First-principles data

When Al3Li3Mg4 (P6_3/mmc) is calculated with r2SCAN, the volume per atom is 19 Å³ per atom.